Within r²SCAN+U, the iron chromium vanadium oxide Fe₃CrV₄O₁₆ [C2] is found to have a gravimetric capacity when filled with Li of 77 mAh/g.

K₂BaV₂P₄O₁₆ [C2/m] was studied in r²SCAN+U, where its gravimetric capacity when filled with Li equals 75 mAh/g.